Computed values

compound; space group; case; theory; remark; theoretical band gap energy at the crystal face [eV]
(1 1 -1) LaCuTeSe surface; P21/c, #14; outermost layer Te, subsurface Cu; r2SCAN+rVV10; -; 0.67
(0 0 1) NdFeO3 surface; Pnma, #62; outermost layer 2 O, subsurface O; r2SCAN+U; 4f levels left out; 2.69
RbVO(PO4); P212121; (100) surface, ending in O over 2 O; r2SCAN+U; -; 2.27
(1 -1 1) La2MgMoO6 surface; P-1, #2; outermost layer 2 O, subsurface O; r2SCAN+U; -; 1.56
(1 0 1) MgAlF5 surface; Immm, #71; outermost layer a half layer of AlF2, subsurface F; DFT (r2SCAN); -; 7.51
(0 0 1) MgHgZn2Se4 surface; I-42m, #121; outermost layer a half layer of Zn, subsurface 2 Se; r2SCAN+rVV10; -; 1.45
(0 1 0) CrH16C8O2Br2 surface; P-1, #2; outermost layer a half layer of H, subsurface a half layer of H and HC; r2SCAN+rVV10; -; 1.39
(1 3 0) Sr2ZnAsP surface; Cmc21, #36; outermost layer Sr, subsurface Zn; r2SCAN+rVV10; -; 0.91
(1 1 -1) SrGeS3 surface; C2/m, #12; outermost layer S, subsurface S and GeS; r2SCAN+rVV10; -; 2.28
(0 0 1) Ruddlesden–Popper Sr2FeO3F surface; -; outermost layer F, subsurface Sr; r2SCAN+U; -; 2.79
(0 0 1) Ba2Ta6O15(TeO3)2 surface; C2/m, #12; outermost layer a half layer of O, subsurface Ba; DFT (r2SCAN); -; 3.29
(0 0 1) Li3Ba2NbN4 surface; C2/c, #15; outermost layer Li, subsurface BaN; DFT (r2SCAN); -; 2.01
(0 1 0) TiVO4 surface; P21/c, #14; outermost layer 2 O, subsurface TiV; r2SCAN+U; -; 0.40
(0 0 1) BaCoS2 surface; P-1, #2; outermost layer BaCoS2, subsurface BaCoS2, pattern: 2 of 2 that end so; DFT (r2SCAN); -; 0.40
(0 1 0) β-MgMoO4 surface; -; outermost layer 2 O (out of 6 O), subsurface Mg, a half layer of Mo, 4 O (out of 6 O) and Mg2Mo2O4; DFT (r2SCAN); -; 4.11
(10-14) dolomite-type SrSn(BO3)2 surface; R-3, #148; outermost layer O, subsurface O and B; DFT (r2SCAN); -; 3.48